Calculated properties

When a surface O atom (bonded to 3 Ti, and to Hf of the adsorbate; 1.1 Å below the adsorbate-free surface's top heavy atom) beside the adsorbed product of the step Hf(NMe2)4 → Hf(NMe2)3* + NMe2* on bare rutile TiO2(110) (coverage 0.87 per nm²) is calculated with r2SCAN+rVV10 (remark: the product may have lower forms), the shortest bond length O-Ti is 1.95 Å, the longest bond length O-Ti is 2.17 Å and the bond length O-Hf (to the adsorbate) is 2.29 Å.
When a surface O atom (bonded to 3 Ti, and to Hf of the adsorbate; 0.1 Å above the adsorbate-free surface's top heavy atom) beside intact adsorbed Hf(OMe)4 on TiN(111), with a full layer of O in the places of the next N, and H on one O in three (coverage 1.08 per nm²) is calculated with r2SCAN+rVV10 (remark: an idealized termination), the shortest bond length O-Ti is 2.10 Å, the longest bond length O-Ti is 2.11 Å and the bond length O-Hf (to the adsorbate) is 2.16 Å.